Calculated properties

formula, system, theory, remark, result
amorphous HfO2 with 6.7 OH per 100 Å² of surface, "Hf(NO3)4 adsorbed on a full inhibitor layer of (dimethylamino)trimethylsilane (bound by SiMe3(NMe2) + H* → SiC3H9* + C2H7N; 2.5 per nm²), at a gas pressure of 10 Pa, in a 1.19 nm² simulation cell", transition-state theory on r²SCAN+rVV10, not checked against measurements; it binds more strongly between the inhibitors; one patch of a glass that a learned potential made; rates may be too high at low temperature; with estimated vibrations, "log10 of the equilibrium fractional coverage by the intact molecule, ignoring reactions (250 °C) -8.2"
clean Cu(111), "HfCl4 adsorbed on a full inhibitor layer of pinacolborane (bound by HBpin → BC6H12O2* + ½ H2; 2.7 per nm²), less one molecule per cell,, at a gas pressure of 10 Pa, in a 1.48 nm² simulation cell", transition-state theory on optB88-vdW//r²SCAN+rVV10, "not checked against measurements; the inhibitors move aside, over an unknown barrier; with estimated vibrations", "log10 of the equilibrium fractional coverage by the intact molecule, ignoring reactions (250 °C) -0.8"
amorphous SiO2 with 4.1 OH per 100 Å² of surface, "TiBr4 adsorbed on a full inhibitor layer of (dimethylamino)trimethylsilane (bound by SiMe3(NMe2) + H* → SiC3H9* + C2H7N; 2.8 per nm²), less one molecule per cell,, at a gas pressure of 10 Pa, in a 1.45 nm² simulation cell", transition-state theory on r²SCAN+rVV10, not checked against measurements; one patch of a glass that a learned potential made; the slab has a lower form; with estimated vibrations, "log10 of the equilibrium fractional coverage by the intact molecule, ignoring reactions (400 °C) -10.1"
bare W(110), "pentakis(dimethylamido)tantalum adsorbed on a full inhibitor layer of aniline (bound by aniline → C6H6N* + ½ H2; 2.7 per nm²), less one molecule per cell,, 1.48 nm² cell, gas at 10 Pa", transition-state theory on r²SCAN+rVV10, not checked against measurements; with estimated vibrations, "log10 of the equilibrium fractional coverage by the intact molecule, ignoring reactions (250 °C) -5.8"
clean Pt(111), "MoO2Cl2 adsorbed on a full inhibitor layer of butylphosphonic acid (bound by BuPO3H2 → PC4H10O3* + ½ H2; 4.8 per nm²), at a gas pressure of 10 Pa, in a 1.67 nm² simulation cell", transition-state theory on rev-vdW-DF2//r²SCAN+rVV10, not checked against measurements; with estimated vibrations, "log10 of the equilibrium fractional coverage by the intact molecule, ignoring reactions (400 °C) -9.6"
amorphous Al2O3 with 7.2 OH per 100 Å² of surface, "Mo(CO)6 adsorbed on a full inhibitor layer of octylphosphonic acid (bound by OctPO3H2 → OctPO3H2*; 4.5 per nm²), at a gas pressure of 10 Pa, in a 1.11 nm² simulation cell", transition-state theory on ωB97M-V//r²SCAN+rVV10, not checked against measurements; one patch of a glass that a learned potential made; the reference layer relaxed to a lower form; the slab has a lower form; with estimated vibrations, "log10 of the equilibrium fractional coverage by the intact molecule, ignoring reactions (250 °C) -7.9"
"La2O3(0001) (hexagonal, hydroxylated, 10.0 OH/nm²)", "MoF6 adsorbed, at a gas pressure of 10 Pa, in a 1.20 nm² simulation cell", transition-state theory on r²SCAN+rVV10, "not checked against measurements; includes a surface proton's move; the slab has a lower form; the surface has many forms, and lower ones may exist", "log10 of the equilibrium fractional coverage by the intact molecule, ignoring reactions (250 °C) 0.0"
"non-crystalline RuO2 skin on Ru(0001) carrying 3.8 OH groups per nm² (native oxide of ruthenium, modelled)", "tetrakis(dimethylamido)hafnium adsorbed on a full inhibitor layer of bis(dimethylamino)dimethylsilane (bound by SiMe2(NMe2)2 + H* → SiC4H12N* + C2H7N; 1.9 per nm²), less one molecule per cell,, at a gas pressure of 10 Pa, in a 1.57 nm² simulation cell", transition-state theory on r²SCAN+rVV10, not checked against measurements; one patch of a glass that a learned potential made; with estimated vibrations, "log10 of the equilibrium fractional coverage by the intact molecule, ignoring reactions (250 °C) -0.2"
"Mo(110), with half a layer of O in threefold hollows (2×1)", "tetrakis(dimethylamido)hafnium adsorbed on a full inhibitor layer of (dimethylamino)trimethylsilane (bound by SiMe3(NMe2) → SiC3H9* + C2H6N*; 1.1 per nm²), less one molecule per cell,, 1.82 nm² cell, gas at 10 Pa", transition-state theory on r²SCAN+rVV10, not checked against measurements; with estimated vibrations, "log10 of the equilibrium fractional coverage by the intact molecule, ignoring reactions (250 °C) 0.0"
Si(100)-2×1 fully covered by H–Si–Si–NH2 dimers with the same orientation along the row, "bis(ethylcyclopentadienyl)ruthenium adsorbed on a full inhibitor layer of butanethiol (bound by BuSH + NH2* → C4H9S* + NH3; 3.4 per nm²), less one molecule per cell,, at a gas pressure of 10 Pa, in a 1.18 nm² simulation cell", transition-state theory on HSE06-D3(BJ)//r²SCAN+rVV10, not checked against measurements; crowded by its periodic images; with estimated vibrations, "log10 of the equilibrium fractional coverage by the intact molecule, ignoring reactions (250 °C) -3.9"
amorphous Si3N4 with 4.3 NH2 and 4.3 NH per nm², "H2 adsorbed on a full inhibitor layer of butyltrihydroxysilane (bound by Si(nBu)(OH)3 + NH2* → SiC4H11O3* + NH3; 3.4 per nm²), 1.16 nm² cell, gas at 10 Pa", transition-state theory on HSE06-D3(BJ)//r²SCAN+rVV10, r2SCAN+rVV10 missed its lab check on layers' densities and losses; one patch of a glass that a learned potential made; the slab has a lower form, "log10 of the equilibrium fractional coverage by the intact molecule, ignoring reactions (250 °C) -8.6"
"amorphous MoO3 with 4.1 OH per nm² (a model of molybdenum's native oxide), carrying the product of O-H* + Ru(EtCp)2 → O-Ru(EtCp)* + EtCpH", "H2 adsorbed, 1.46 nm² cell, gas at 10 Pa", transition-state theory on r²SCAN+rVV10, not checked against measurements; one patch of a glass that a learned potential made; the reference surface relaxed to a lower form, "log10 of the equilibrium fractional coverage by the intact molecule, ignoring reactions (250 °C) -7.4"
"amorphous WO3 with 4.1 OH per nm² (a model of tungsten's native oxide), carrying the product of MoF6 → MoF5* + F*", "H2 adsorbed, at a gas pressure of 10 Pa, in a 1.46 nm² simulation cell", transition-state theory on ωB97M-V//r²SCAN+rVV10, not checked against measurements; one patch of a glass that a learned potential made; the precursor's own reaction is doubtful, "log10 of the equilibrium fractional coverage by the intact molecule, ignoring reactions (250 °C) -7.6"
1 ML H(fcc)/Ru(0001), "tricarbonyl(trimethylenemethane)ruthenium adsorbed, at a gas pressure of 10 Pa, in a 1.01 nm² simulation cell", transition-state theory on optB88-vdW//r²SCAN+rVV10, not checked against measurements; another reaction may be faster, "log10 of the equilibrium fractional coverage by the intact molecule, ignoring reactions (250 °C) -8.2"
clean TiN(100), "MoO2Cl2 adsorbed on a full inhibitor layer of octylphosphonic acid (bound by OctPO3H2 → PC8H18O3* + ½ H2; 5.0 per nm²), at a gas pressure of 10 Pa, in a 1.78 nm² simulation cell", transition-state theory on r²SCAN+rVV10, not checked against measurements; with estimated vibrations, "log10 of the equilibrium fractional coverage by the intact molecule, ignoring reactions (400 °C) -9.0"
w-CoO(0001) with a bridging OH density of 5.7 × 10¹⁴ cm⁻² (Co native oxide model), "tricarbonyl(trimethylenemethane)ruthenium adsorbed on a full inhibitor layer of aniline (bound by aniline + OH* → C6H6N* + H2O; 3.6 per nm²), at a gas pressure of 10 Pa, in a 1.40 nm² simulation cell", transition-state theory on HSE06-D3(BJ)//r²SCAN+rVV10, not checked against measurements; with estimated vibrations, "log10 of the equilibrium fractional coverage by the intact molecule, ignoring reactions (250 °C) -7.9"
bare cubic-phase TaN(100) with a distortion, "HfCl4 adsorbed on a full inhibitor layer of ethanol (bound by EtOH → C2H5O* + ½ H2; 7.8 per nm²), at a gas pressure of 10 Pa, in a 1.54 nm² simulation cell", transition-state theory on optB88-vdW//r²SCAN+rVV10, not checked against measurements; its electronic state is in doubt; the ideal slab's distortion is peculiar to this cell; with estimated vibrations, "log10 of the equilibrium fractional coverage by the intact molecule, ignoring reactions (250 °C) -8.8"